Simulation summary

TaTiWMo<sub>5</sub> [P4<sub>2</sub>/mmc, no. 131] / optB88-vdW (remark: doubtful: it includes the strain energy of another functional's geometry) / mixing enthalpy with respect to P42/mmc TaW<sub>2</sub>Mo<sub>5</sub> and P42/mmc TaTi<sub>2</sub>Mo<sub>5</sub>: -30.17 meV per atom